Simulation summary

Pd7WAl16 [P4/mmm, #123], far pair by AM05 → density of states within about 0.4 eV of the Fermi level 0.406 states/eV per atom
Sc4SbTe3 [Cmmm], neutral Sb vacancy, 32-atom cell by DFT-LDA → density of states within about 0.4 eV of the Fermi level 0.681 states/eV per atom
MnCoAl12 [Amm2, #38], neutral Al vacancy defect (next to 9 Al and 2 Mn), 28-atom cell by optB88-vdW → density of states within about 0.4 eV of the Fermi level 0.361 states/eV per atom
1T-NbS2 [P-3m1] by LDA+SOC → density of states within about 0.4 eV of the Fermi level 0.533 states/eV per atom
CrFe2AlC [P4/mmm] by r2SCAN meta-GGA → density of states within about 0.4 eV of the Fermi level 0.702 states/eV per atom, spin polarisation near the Fermi level -39.51 %, largest spin moment on one atom 2.033 μB
CuAg3Hf2P4 [Cm, #8] by AM05 → density of states within about 0.4 eV of the Fermi level 0.159 states/eV per atom
La2Pd3AuP4 [C222], Te substituting for P (site 2 of 3), 1 in 12 by r2SCAN meta-GGA → density of states within about 0.4 eV of the Fermi level 0.359 states/eV per atom
Ti6VSb2 [P-62m, #189], neutral N interstitial defect, 27-atom cell by r2SCAN+SOC → density of states within about 0.4 eV of the Fermi level 0.906 states/eV per atom